Computed values

Q: What does r2SCAN on HSE06 geometries give for Au replacing Ga (AuGa) in IGZO in P2/m, No. 10 (Ga and Zn ordered in rows, charge +1, spin 1/2, about Cs symmetry, nucleus: In with 6 O at 2.13 to 2.23 Å, 4.85 Å from the atom with the most spin, mean of 2 alike) (remark: the isotropic part lacks core polarization)?
A: The ¹¹⁵In isotropic hyperfine constant is -5.94 MHz and the anisotropic ¹¹⁵In hyperfine interaction constant b (A∥ = a + 2b) is 0.28 MHz.

Q: What does r2SCAN on HSE06 geometries give for an O self-interstitial (O_i) in bixbyite indium oxide in Ia-3, No. 206 (charge +1, spin 1/2, about C1 symmetry, nucleus: In with 6 O at 2.08 to 2.21 Å, 3.15 Å from the atom with the most spin) (remark: the isotropic part lacks core polarization)?
A: The ¹¹⁵In isotropic hyperfine constant is -35.0 MHz and the anisotropic ¹¹⁵In hyperfine interaction constant b (A∥ = a + 2b) is -0.23 MHz.